Calculated properties

Within LDA, the (110) surface of Fe2PtNi (space group Pmmm) (4.2 Å film) is found to have a magnetic moment of 1.71 μB/atom.
Within PBE, a (110)-oriented surface of inverse Heusler Mn₂RuSi (space group F4̄3m) (8.1-Å-thick slab) (remark: doubtful) is found to have a magnetic moment of 0.89 μB/atom.
A (001)-oriented surface of CoNi (space group Pmmn) (4.3-Å-thick slab) was studied in PBEsol, where its magnetic moment equals 1.33 μB/atom.
A (010) film of FeNiB2 (about 9 Å thick (on the ordered crystal's own axes), with Mn for the outermost Fe) was studied in PBE, where its magnetic moment equals 0.14 μB/atom.
Co₂Ni₃Cu₂ (space group R3m) was studied in PBE, where its magnetic moment equals 0.73 μB/atom.
The (001) surface of RuCo4 (space group C2/m) (5.3 Å film) was studied in vdW-DF-C09, where its magnetic moment equals 1.17 μB/atom.
A (101̄0)-oriented surface of Cr₂GaC MAX phase (7.4-Å-thick slab) was studied in PBEsol, where its magnetic moment equals 0.43 μB/atom.
Sr₃Fe₂O₅ (space group Immm) was studied in r²SCAN, where its magnetic moment equals 0.67 μB/atom.
Within PBE+D3(BJ), a 2D sheet of VSnS₄ (space group C2/m) (N = 2 layers) is found to have a magnetic moment of 0.12 μB/atom.
CrSeTe (space group P3m1) was studied in vdW-DF-cx, where its magnetic moment equals 0.79 μB/atom.
A (001)-oriented surface of FeB (space group Cmcm) (10.3-Å-thick slab) was studied in PBE, where its magnetic moment equals 0.71 μB/atom.
Within PBEsol, a (001)-oriented surface of CoCu (space group P2/m) (6.1-Å-thick slab) is found to have a magnetic moment of 0.84 μB/atom.
Within PBEsol, the (100) surface of rutile VO2 (space group P42/mnm) (6.8 Å film) is found to have a magnetic moment of 0.33 μB/atom.
Within PBEsol, RuCo₃Ni₂ (space group Pmmm) is found to have a magnetic moment of 0.95 μB/atom.
Within PBE, VFeB₂ (space group Amm2) is found to have a magnetic moment of 0.44 μB/atom.
A 2D sheet of α-TiCl₃ (1-layer slab) was studied in optB88-vdW, where its magnetic moment equals 0.25 μB/atom.
FeCoP (space group Pnma) was studied in PBE, where its magnetic moment equals 0.66 μB/atom.
The (100) surface of Co2C (space group Pnnm) (8.6 Å film) was studied in PBEsol, where its magnetic moment equals 0.28 μB/atom.
Within r²SCAN, CaMn₂P₂ (space group P3̄m1) is found to have a magnetic moment of 0.95 μB/atom.
A (110)-oriented surface of Mn₂CdSi (space group P4/mmm) (5.8-Å-thick slab) was studied in LDA, where its magnetic moment equals 1.42 μB/atom.
Within PBEsol, Ba₂ZrMnO₆ (space group P4/mmm) (remark: not the ground state) is found to have a magnetic moment of 0.30 μB/atom.
Measurements on CrTe (P63/mmc) find a saturation moment per atom of 1.2 μB. Within revPBE, NiAs-type CrTe (space group P6₃/mmc) is found to have a magnetic moment of 1.82 μB/atom.
A (001)-oriented surface of K2NiF4-type Sr₂CrO₄ (19.1-Å-thick slab) was studied in PBEsol, where its magnetic moment equals 0.28 μB/atom.
Within PBE, a (001) film of Sr2FeO4 (about 12 Å thick (on the ordered crystal's own axes)) is found to have a magnetic moment of 0.48 μB/atom.
A (110)-oriented surface of L10 FePd (space group P4/mmm) (7.6-Å-thick slab) was studied in BLYP, where its magnetic moment equals 1.65 μB/atom.
Within PBEsol, the (100) surface of Co4Pt2Ni (space group C2/m) (4.2 Å film) is found to have a magnetic moment of 1.33 μB/atom.
Within PBEsol, CoPdPtNi (space group Pm) is found to have a magnetic moment of 0.82 μB/atom.
A (100)-oriented film of Fe₂Ni₃ (~7 Å thick ({211} of the parent cubic lattice), outermost Ni replaced by Pt) was studied in r²SCAN, where its magnetic moment equals 1.58 μB/atom.
The (110) surface of MnFePdNi (space group Pmm2) (8.5 Å film) was studied in LDA, where its magnetic moment equals 1.91 μB/atom.
SmScIr₄ (space group F4̄3m) was studied in revPBE, where its magnetic moment equals 0.90 μB/atom.
A (100)-oriented surface of Ni₃Fe (space group I4/mmm) (3.5-Å-thick slab) was studied in PBEsol, where its magnetic moment equals 1.29 μB/atom.
Within r²SCAN, HfVSe₄ (space group P2₁/c) is found to have a magnetic moment of 0.18 μB/atom.